Q: What does GGA-PBE give for the trigonal intermetallic Ni₂In₃(101̄0) surface [P3̄m1] (7.7 Å thin film)?
A: The calculated bandgap is 0.00 eV.

Q: What does HSE06@PBE give for a sheet of tetragonal magnesium lead oxide (MgPbO₂) [P4mm] (number of layers: 2)?
A: The calculated bandgap is 3.29 eV.

Q: What does HSE06@PBE give for spinel MgGa2O4 [Fd-3m]?
A: The calculated bandgap is 5.00 eV.

Task: estimate the rVV10 result for a sheet of monoclinic ordered FeS₀.₅Se₀.₅ [P2₁/m] (1 ML) (remark: doubtful).
Answer: calculated bandgap 0.00 eV